formula  symmetry  system  method  remark  energy relative to the C2/m order [meV/atom]
Co9AgCu2  P-1, No. 2  P-1 site ordering, fraction of unlike pairs = 67%  r2SCAN meta-GGA  doubtful: it includes the strain energy of another functional's geometry  2.399
ZrSeTe  C2, No. 5  -  DFT-LDA  doubtful: it includes the strain energy of another functional's geometry  5.031
V2MoSe6  P-1, No. 2  P-1 atomic arrangement  BEEF-vdW  doubtful: it includes the strain energy of another functional's geometry  21.63
SrCaSe4  Cmmm  -  RPA@r²SCAN  doubtful: it includes the strain energy of another functional's geometry  17.77
W2Rh2CoAl5  P-1  P-1 order  r²SCAN+rVV10  doubtful: it includes the strain energy of another functional's geometry  0.510
WSn2S4Se2  P-1  P-1 order  DFT-LDA  doubtful: it includes the strain energy of another functional's geometry  -61.28
Hf4CN2  P1  P1 order with 75% unlike pairs  optPBE-vdW  doubtful: it includes the strain energy of another functional's geometry  -19.81
SnTeS4  P1, No. 1  -  r²SCAN+D3(BJ)  -  -5.127
Co2PdSe4  P-1, No. 2  P-1 atomic arrangement  HSEsol  doubtful: it includes the strain energy of another functional's geometry  99.59
PbSnTe2  P-1  P-1 order  PET-OMAD-S (machine-learned potential)  -  0.923
Pb2STe  Cm, No. 8  -  PET-OMat-S (machine-learned potential)  -  -6.580
ScICl  P-1, No. 2  -  DFT-LDA  doubtful: it includes the strain energy of another functional's geometry  -0.389
Ba4Cu2Au  P1, No. 1  P1 atomic arrangement  r²SCAN+D4  doubtful: it includes the strain energy of another functional's geometry  -3.805
SnGeSe2  C2/m  -  r2SCAN meta-GGA  -  -2.317
HfSnSe4  P-1  P-1 order with 50% unlike pairs  r²SCAN+D3(BJ)  -  -16.93
Ba2OHI  P1, No. 1  -  PBEsol+D3(BJ)  doubtful: it includes the strain energy of another functional's geometry  50.96
RuTeCl  P-1, No. 2  P-1 site ordering, fraction of unlike pairs = 62%  r²SCAN+rVV10  doubtful: two programs disagree under rev-vdW-DF2  38.22
Rb2BaZn2S4  P-1  P-1 order with 50% unlike pairs  BLYP  doubtful: it includes the strain energy of another functional's geometry  20.39
Cd2Sn2HgTe5  P1  -  HSE06 hybrid DFT  doubtful: it includes the strain energy of another functional's geometry  0.591
HfTiSe4  C2, No. 5  -  BEEF-vdW  doubtful: it includes the strain energy of another functional's geometry  -0.938
VCrB2  Cm, No. 8  -  DFT-LDA  doubtful: it includes the strain energy of another functional's geometry  -2.602
Co2Cu2Ni  P1, No. 1  -  optPBE-vdW  doubtful: it includes the strain energy of another functional's geometry  3.031
Sc2IrNi2Pt  C2/c, No. 15  -  HSE12s  doubtful: it includes the strain energy of another functional's geometry  19.82
Ta2SnS6  P-1, No. 2  -  SG4  doubtful: it includes the strain energy of another functional's geometry  24.90